Simulation summary

At the r²SCAN+U level, monoclinic NaFeRh₂O₈ (P2/c, #13) (remark: the magnetic order is undecided) shows a largest atomic magnetic moment of 3.77 μ_B, a saturation magnetization of 0.00 T, an abs(P(E_F)) of 0.0 % and a FM stabilisation energy against the most favourable competing order of -98 meV per magnetic atom.
At the r²SCAN+U level, orthorhombic TlFe₂F₇ (Ima2, #46) shows a ρ of 5.13 g/cm³ and an energy above the convex hull of competing phases of 6 meV atom⁻¹.
According to r²SCAN+rVV10, tetragonal K₃Rh₆Ge₂Sb₄ (I4/mmm, #139) has a total magnetic moment per atom of 0.00 Bohr magnetons per atom.
At the r²SCAN+rVV10 level, orthorhombic ThVB₄ (Cmmm, #65) shows a largest atomic magnetic moment of 0.97 μ_B, a saturation magnetization of 0.00 T, an abs(P(E_F)) of 0.0 % and a FM stabilisation energy against the most favourable competing order of -53 meV per magnetic atom.
At the GGA-PBE level, tetragonal Ta₂NbSi (I4̄, #82) shows a ρ of 11.72 g/cm³, an energy above the convex hull of competing phases of 24 meV atom⁻¹, an E_coh per atom of 7.38 eV atom⁻¹ and a total DOS at the Fermi energy of 0.67 per eV per atom.
At the HSE level, orthorhombic Li₂TiN₂ (Ibam, #72) shows a calculated bandgap energy of 3.32 eV.
At the r²SCAN+U level, monoclinic KNiO₂ (C2/m, #12) (remark: the magnetic order is undecided) shows a largest atomic magnetic moment of 0.86 μ_B.
At the HSE level, tetragonal magnesium germanium diphosphide (MgGeP₂) (I4̄2d, #122) shows a total magnetic moment per atom of 0.00 Bohr magnetons per atom.
At the r²SCAN+rVV10 level, KCeAuS3 (Cmcm) shows a total magnetic moment per atom of 0.00 Bohr magnetons per atom.
According to r²SCAN+rVV10, hexagonal KVBr₃ (P6₃/mmc, #194) has a total magnetic moment per atom of 0.00 Bohr magnetons per atom.
According to r²SCAN, monoclinic Ni₃Fe₃O₈ (C2/m, #12) has an enthalpy of formation of -1.31 eV atom⁻¹.
At the r²SCAN+rVV10 level, FeGaS3 (Cm) shows an enthalpy of formation of -0.62 eV atom⁻¹.
According to r²SCAN, tetragonal TiCu₂ (I4/mmm, #139) has an atomic volume of 13.2 A^3/atom.
According to HSE, tetragonal LaZnSbO (P4/nmm, #129) has a calculated bandgap energy of 0.61 eV.
Experimentally, RbMnCl3 (Pm-3m) has a Curie-Weiss temperature of -263 K (cubic, high-pressure phase). According to r²SCAN linear response, cubic rubidium trichloromanganate (transition: Néel) has a Curie-Weiss temperature from linear response of -227 K, a magnon band width W_mag (linear-response method) of 22 meV and a spin-wave velocity v_sw from linear-response theory of 9.5 km s⁻¹.
Experiment gives VF4 (hexagonal) a formation enthalpy of -1403.3 kJ/mol (298 K). According to r²SCAN+U, tetragonal vanadium(IV) fluoride (VF₄) (I4₁md, #109) has an enthalpy of formation of -2.97 eV atom⁻¹.
At the HSE level, tetragonal La₂SnSe₃ (P4̄m2, #115) shows a calculated minimum direct band gap of 0.55 eV, a ρ of 6.49 g/cm³ and an energy above the convex hull of competing phases of 120 meV atom⁻¹.
At the HSE06+D3 level, orthorhombic CuSbSCl₂ (Cmcm, #63) shows an atomic volume of 20.5 A^3/atom.
At the r²SCAN level, AgPd2SnSe4 (R-3m) shows an atomic volume of 20.5 A^3/atom.
According to GGA-PBE, thiospinel Co₂FeS₄ has an enthalpy of formation of -0.43 eV atom⁻¹.
According to r²SCAN, Li4NiPtSb2 (I-42d) has an atomic volume of 14.9 A^3/atom.
At the HSE level, CsRbTlCl3 (I4/mmm) shows a calculated minimum direct band gap of 4.96 eV.
According to r²SCAN+rVV10, monoclinic lithium metaborate (LiBO₂) (P2/c, #13) has a B_0 of 56 GPa.
According to r²SCAN+rVV10, trigonal Pt₃GeBi₅ (P31m, #157) has a total magnetic moment per atom of 0.00 Bohr magnetons per atom.
According to HSE, orthorhombic Mg₅Po₃Te₂ (Cmc2₁, #36) has a calculated bandgap energy of 2.44 eV.
At the r²SCAN level, trigonal BaAlReO₆ (P312, #149) (no spin) shows an enthalpy of formation of -2.56 eV atom⁻¹.
According to HSEsol, BaTe3 (P-421m) has a total magnetic moment per atom of 0.00 Bohr magnetons per atom.
At the r²SCAN level, tetragonal sodium lutetium sulfide (NaLuS₂) (I4₁/amd, #141) shows a B_0 of 60 GPa.
As measured, TlSbS2 (P-1) has a density of 5.79 g/cm³ (weissbergite). According to GGA-PBE, weissbergite (TlSbS2) (P-1) has a ρ of 5.50 g/cm³, an energy above the convex hull of competing phases of -24 meV atom⁻¹ and an E_coh per atom of 3.05 eV atom⁻¹.
At the r²SCAN+U+V (U and V by linear response) level, α-iron(II) sulphate (element: Fe) shows a maximum atomic moment m_max within r²SCAN+U+V of 3.49 μ_B.
At the r²SCAN level, orthorhombic VTc₃Ru₂Rh₂ (Pmm2, #25) shows a B_0 of 304 GPa.
According to GW (G0W0@r²SCAN), orthorhombic BaSiS₃ (P2₁2₁2₁, #19) (start: r²SCAN) has a calculated bandgap energy of 4.91 eV.